Calculated properties

rhombohedral NbInO$_3$ (R$\bar{3}$, #148), two-dimensional structure, 4 ML by HSE12 => ionization potential (IP) 4.37 eV
(11$\bar{2}$0) trigonal Zn$_2$CdMgTe$_4$ surface (P3m1, #156), 8.8-Å-thick slab by r2SCAN+rVV10 => ionization potential (IP) 5.80 eV
monoclinic HfSeTe (C2/m, #12), two-dimensional structure, 1-layer slab by HSE06+D3(BJ) (remark: doubtful: this k-mesh is coarse for a metal) => ionization potential (IP) 5.24 eV
(010) monoclinic HfCu$_2$Rb$_2$Te$_4$ surface (C2/m, #12), 8.3-Å-thick slab by r2SCAN => ionization potential (IP) 4.06 eV
Mg3BN3 (P63/m), (0001) surface, 11.2 Å film by WC => ionization potential (IP) 4.88 eV
(111) cubic RuCa$_2$H$_6$ surface (Fm$\bar{3}$m, #225), 4.1-Å-thick slab by r2SCAN => ionization potential (IP) 3.90 eV
(010) orthorhombic SnAg$_2$Se$_3$ surface (Cmc2$_1$, #36), 7.3-Å-thick slab by HSE06 => ionization potential (IP) 5.99 eV
(110) orthorhombic GaLiK$_2$As$_2$ surface (Cmce, #64), 14.4-Å-thick slab by r2SCAN => ionization potential (IP) 3.48 eV
CaAuAs (P63mc), (11-20) surface, 11.0 Å film by HSE06 => ionization potential (IP) 4.20 eV
orthorhombic CdTe (cadmium telluride) (Pnma, #62), (010) face, 9.5-Å-thick slab by sX-LDA => ionization potential (IP) 5.70 eV; vs experiment: CdTe (F-43m): ionisation energy 5.8 eV
(10$\bar{1}$0) alpha-uranium(VI) oxide surface (P$\bar{3}$m1, #164), 19.5-Å-thick slab by HSE06 => ionization potential (IP) 8.33 eV
(010) orthorhombic ordered Mg$_{0.2}$Zn$_{0.8}$O surface (Immm, #71), 8.5-Å-thick slab by LDA => ionization potential (IP) 5.23 eV